First-principles data

HISS predicts that O on N's site with added H near the interface of Si3N4 on the polar faces of GaN (6.0 Å into the GaN from interface 2, the N face, (000-1), of GaN against Si3N4) (remark: one site in one model; shallow levels aren't counted) has a stable charge with the Fermi level at the VBM of GaN of 2 e and a stable charge with the Fermi level at the CBM of GaN of 0.00 e.

HSE06 gives oxygen vacancy near the SiO2/GaN(1-100) interface (0.7 Å into the amorphous SiO2 from interface 1) (remark: one site in one model; shallow levels aren't counted) a stable charge with the Fermi level at the VBM of GaN of 2 e and a stable charge with the Fermi level at the CBM of GaN of 0.00 e.